Simulation summary

aqueous [Te(C4H4O6)(OH)2] complex, seesaw, singlet, ligand bound by 1 alcohol O and 1 carboxyl O, protonated at alcohol O and carboxyl O; ligand, in any protonation state: L-tartrate by B3LYP-D4/C-PCM with no outer waters => interatomic distance between Te and the ligand's alcohol O 1.977 Å, Te–O coordination distance for the bound carboxyl group 2.212 Å, shortest tellurium–hydroxide bond length 1.975 Å, longest Te–OH bond 1.988 Å